{"formula": "AlGa2Mg2LiTe5", "sg": "No. 63", "xc": "r2SCAN+rVV10", "ΔE_f [eV/atom]": -0.7}
{"formula": "cubic nickel disulphide", "xc": "r2SCAN", "ΔE_f [eV/atom]": -0.4, "measured": "formation enthalpy -34 kcal/mol (298 K)"}
{"formula": "Co2Fe5", "sg": "No. 166", "xc": "r2SCAN", "ΔE_f [eV/atom]": -0.1}
{"formula": "SrAlGeO6B", "sg": "No. 147", "xc": "r2SCAN", "ΔE_f [eV/atom]": -2.7}
{"formula": "Ir3ScB", "sg": "No. 55", "xc": "r2SCAN", "ΔE_f [eV/atom]": -0.8}
{"formula": "Mn2HF3", "sg": "No. 10", "xc": "r2SCAN+U", "ΔE_f [eV/atom]": -2.2}
{"formula": "Mg2HfIr2Ag", "sg": "P4/mmm", "xc": "r2SCAN", "ΔE_f [eV/atom]": -0.7}
{"formula": "GaNaSe2", "sg": "No. 140", "xc": "r2SCAN+rVV10", "ΔE_f [eV/atom]": -1.0}
{"formula": "NaWN2", "sg": "P63/mmc", "xc": "rev-vdW-DF2", "ΔE_f [eV/atom]": -0.5}
{"formula": "TiSe3", "sg": "P21/m", "xc": "r2SCAN+rVV10", "ΔE_f [eV/atom]": -1.0}
{"formula": "HPC-bismuth trioxide", "xc": "r2SCANh", "ΔE_f [eV/atom]": -1.2, "measured": "Bi2O3 (P21/c): formation enthalpy -577 kJ/mol (298 K)"}
{"formula": "Ni5AlTe2", "sg": "I4/mmm", "xc": "r2SCAN+rVV10", "ΔE_f [eV/atom]": -0.3}